Computed values

- Nb$_{3}$In (P4/mmm, No. 123), $\mathrm{Ga_{In}}$ defect, 1 out of 8: r2SCAN+SOC substitution energy E$_{sub}$ -0.3 eV
- CdHg$_{3}$SeTe$_{3}$ (R3m, No. 160), $\mathrm{As_{Se}}$ defect, 1 out of 4: BEEF-vdW (remark: doubtful: it includes the strain energy of another functional's geometry) substitution energy E$_{sub}$ 1.2 eV
- SrHfO3 (Pnma), Bi substituting for Hf, 1 in 8: r2SCAN+D3(BJ) (remark: doubtful: it includes the strain energy of another functional's geometry) substitution energy E$_{sub}$ 9.1 eV
- Ni3Sn (I4/mmm), Bi substituting for Sn, 1 in 8: PBEsol substitution energy E$_{sub}$ 1.4 eV
- Tl$_{2}$ZnSnSe$_{4}$ (I-42m, No. 121), $\mathrm{Cd_{Zn}}$ defect, 1 out of 4: PBEsol substitution energy E$_{sub}$ 0.1 eV
- MgCo$_{3}$O$_{6}$ (C2/m, No. 12), $\mathrm{Ni_{Co}}$ defect (site 1 of 2), 1 out of 9: r2SCAN+rVV10 substitution energy E$_{sub}$ 0.5 eV
- AgCu$_{4}$Bi (F-43m, No. 216), $\mathrm{Mg_{Ag}}$ defect, 1 out of 4: HSE06 substitution energy E$_{sub}$ -0.7 eV
- ScIn2AlN4 (Amm2), Zr substituting for Sc, 1 in 4: MACE-MPA-0 (machine-learned potential) substitution energy E$_{sub}$ 0.3 eV
- Hf$_{2}$Se$_{3}$Te (P3m1, No. 156), $\mathrm{As_{Te}}$ defect (site 1 of 2), 1 out of 8: r2SCAN (remark: doubtful: it includes the strain energy of another functional's geometry) substitution energy E$_{sub}$ 1.0 eV
- PdAl$_{2}$ (Fm-3m, No. 225), $\mathrm{W_{Pd}}$ defect, 1 out of 16: r2SCAN (remark: doubtful) substitution energy E$_{sub}$ 4.1 eV
- CdHgZnTe$_{3}$ (P3m1, No. 156), $\mathrm{In_{Zn}}$ defect (site 2 of 2), 1 out of 8: HSE06 (remark: doubtful: it includes the strain energy of another functional's geometry) substitution energy E$_{sub}$ 1.0 eV
- Sr$_{2}$CaPd$_{3}$Sb$_{4}$ (C222, No. 21), $\mathrm{Li_{Pd}}$ defect (8-fold site), 1 out of 9: r2SCAN+rVV10 substitution energy E$_{sub}$ -0.3 eV
- Ta$_{4}$GaTe$_{4}$Se$_{4}$ (F-43m, No. 216), $\mathrm{Ge_{Ga}}$ defect, 1 out of 4: PET-MAD-S 1.6 (machine-learned potential) substitution energy E$_{sub}$ 0.9 eV
- FrK$_{2}$As (Fm-3m, No. 225), $\mathrm{Ba_{K}}$ defect, 1 out of 16: r2SCAN+SOC (remark: doubtful: it includes the strain energy of another functional's geometry) substitution energy E$_{sub}$ 0.2 eV
- cubic ReO$_{3}$ (Pm-3m, No. 221), $\mathrm{Br_{O}}$ defect, 1 out of 24: LDA (remark: doubtful: it includes the strain energy of another functional's geometry) substitution energy E$_{sub}$ 3.5 eV
- rhombohedral LaCuO$_{3}$, $\mathrm{Na_{Cu}}$ defect, 1 out of 8: PBEsol substitution energy E$_{sub}$ 0.1 eV
- Mg$_{2}$InAl$_{3}$O$_{8}$ (C2/m, No. 12), $\mathrm{Si_{Al}}$ defect (4-fold site), 1 out of 6: MS0 (remark: doubtful: it includes the strain energy of another functional's geometry) substitution energy E$_{sub}$ 3.8 eV
- In$_{5}$Al$_{2}$As$_{7}$ (I-4m2, No. 119), $\mathrm{Cd_{In}}$ defect (site 3 of 3), 1 out of 10: PET-OMat-S (machine-learned potential) substitution energy E$_{sub}$ 0.7 eV
- Cr3Si-type Nb$_{3}$Pt, $\mathrm{Zn_{Nb}}$ defect, 1 out of 24: PBEsol substitution energy E$_{sub}$ 0.3 eV
- Cd$_{3}$Hg$_{2}$Zn$_{2}$S$_{7}$ (Cm, No. 8), $\mathrm{Bi_{Hg}}$ defect (site 1 of 2), 1 out of 6: r2SCAN substitution energy E$_{sub}$ 1.2 eV
- BaPbHf2O6 (Amm2), Nb substituting for Hf, 1 in 6: vdW-DF3-opt2 (remark: doubtful: it includes the strain energy of another functional's geometry) substitution energy E$_{sub}$ 3.3 eV
- Sr$_{4}$N$_{2}$BrI (R-3m, No. 166), $\mathrm{O_{N}}$ defect, 1 out of 8: HSE06 (remark: doubtful: it includes the strain energy of another functional's geometry) substitution energy E$_{sub}$ -2.6 eV
- SnSb$_{3}$ (Pmm2, No. 25), $\mathrm{As_{Sb}}$ defect (next to 2 Sb and 4 Sn), 1 out of 24: PET-MAD-S 1.6 (machine-learned potential) substitution energy E$_{sub}$ 0.0 eV
- CoNi (I4$_{1}$/amd, No. 141), $\mathrm{Pt_{Co}}$ defect, 1 out of 16: SevenNet-0 (machine-learned potential) substitution energy E$_{sub}$ -0.3 eV
- MoPt$_{6}$Pd (P4/mmm, No. 123), $\mathrm{Cu_{Pt}}$ defect (next to 4 Pd and 8 Pt), 1 out of 24: HSE06 substitution energy E$_{sub}$ 0.1 eV
- La$_{6}$SiGe$_{2}$Se$_{3}$ (P-1, No. 2), $\mathrm{Sb_{Ge}}$ defect, 1 out of 6: r2SCAN+rVV10 substitution energy E$_{sub}$ -1.2 eV
- La$_{2}$PtCu$_{3}$Al$_{4}$ (C222, No. 21), $\mathrm{Pb_{Al}}$ defect (site 2 of 3), 1 out of 12: r2SCAN substitution energy E$_{sub}$ 0.4 eV
- La$_{4}$NS$_{3}$Cl$_{3}$ (P6$_{3}$mc, No. 186), $\mathrm{P_{N}}$ defect, 1 out of 4: LDA (remark: doubtful: it includes the strain energy of another functional's geometry) substitution energy E$_{sub}$ 3.8 eV
- AgGaTe$_{2}$ (I-42d, No. 122), $\mathrm{Lu_{Ag}}$ defect, 1 out of 8: HSE06 (remark: doubtful) substitution energy E$_{sub}$ 0.2 eV
- WMoNi$_{2}$ (P4/mmm, No. 123), substitutional vanadium impurity at the W site, 1 out of 8: r2SCAN substitution energy E$_{sub}$ -0.7 eV
- paramontroseite VO2 (Pnma), Nb substituting for V, 1 in 8: PBEsol substitution energy E$_{sub}$ -0.7 eV
- rhombohedral InSe, $\mathrm{Al_{Se}}$ defect (site 2 of 2), 1 out of 14: r2SCAN+D3(BJ) (remark: doubtful) substitution energy E$_{sub}$ 3.7 eV